DFT results

Formula & System & Theory & Remark & IIR per cell (E ⊥ surface) [km/mol] \\
\hline
a-SiO2 (4.1 OH/nm²) & band of the bend of OH bonded to Si (mixed with the motion of the slab's own bonds; one mode per cell) at the reacting site after the step O-H* + (O)2HfCl2* → (O)3HfCl* + HCl (earlier: HfCl4 binds at O-H and loses Cl as HCl, then the grafted group loses Cl as HCl to another O-H), cell covering 1.5 square nanometres & GGA-PBEsol & not checked against measurements; one small patch, and a learned potential made the glass; the product may have lower forms; less sure, as it couples to atoms that were held & 32 \\